Computed values

HF adsorbed on the F-precovered (14.5 nm⁻²), Si-terminated (112) surface of tetragonal WSi2, surface cell area 1.24 nm²; rev-vdW-DF2 (remark: the surface itself rearranges; the layer rearranges into a lower form than its reference; the layer has a lower arrangement that the search missed; may include a further rebuilding of the surface); F-H bond length within the adsorbate: 0.94 Å